{"formula": "D022 tantalum trialuminide", "case": "at 9 gigapascals", "xc": "rev-vdW-DF2", "calculated bandgap [eV]": 0.00, "measured": "TaAl3 (I4/mmm) at ambient pressure: band gap 0 eV (metallic, no gap)"}